A sheet of WSe₂ (+4% equibiaxial in-plane strain) was studied in DFT-PBE, where its E_vac − E_VBM equals 5.16 eV.
Within DFT-PBEsol, a sheet of WMoSeS2Te (+0.8% uniaxial strain along a shortest lattice vector) (remark: doubtful) is found to have an E_vac − E_VBM of 5.93 eV.
Within DFT-PBEsol, a sheet of BiSbSe3 (remark: doubtful) is found to have an E_vac − E_VBM of 5.79 eV.
A sheet of ZrNBr (+2% biaxial strain in its plane) was studied in TPSS, where its E_vac − E_VBM equals 6.39 eV.
A sheet of V₂O₅ (+0.75% equibiaxial in-plane strain) was studied in revPBE, where its E_vac − E_VBM equals 8.46 eV.
A sheet of BiCl3 (+1.6% uniaxial strain in its plane, at right angles to a shortest lattice vector, other dimensions held) was studied in revPBE, where its E_vac − E_VBM equals 7.74 eV.
A sheet of GeSe (uniaxial Δa/a0 = +0.8%, with a the shortest lattice vector) was studied in WC, where its E_vac − E_VBM equals 4.37 eV.
Within DFT-PBE, a sheet of InSbSeTe₂ (remark: doubtful) is found to have an E_vac − E_VBM of 5.14 eV.